DFT results

## MgCdGe2P4 [I-4], Cr replacing Ge
the study of a defect (r2SCAN, against HSE06's band edges) results
defect formation energy E_f (E_F at midgap, most favorable chemical potentials): 1.46 eV
E_form (lowest-energy defect site, midgap E_F, growth conditions favouring the defect): 1.46 eV

## AgGaP2S6 [C2]
r2SCAN+D4 results
formation energy: -0.4 eV atom⁻¹

## scandium rhodium boride Sc2Rh6B [Fm-3m]
r2SCAN+rVV10 results
Wulff shape elongation: 1
flatness of the Wulff construction: 1
weighted surface energy of the Wulff shape: 2.707 J/m2
energy of formation for a particle 5 nanometres in size: -0.512 eV atom⁻¹
Wadell sphericity of the Wulff polyhedron: 0.98

## scandium lead nitride Sc2PbN [P63/mmc]
r2SCAN meta-GGA results
magnetization M: 0.0 μB per atom